First-principles data

formula  case  theory  remark  minimum activation energy for a single vacancy jump, charge state +2 [eV]
V_O in a-InGaZnO4  mean of 8 O sites, each with 2 Ga + 1 Zn nearest neighbours  HSE06 hybrid DFT  a learned potential made the glass; not checked against measurements  0.87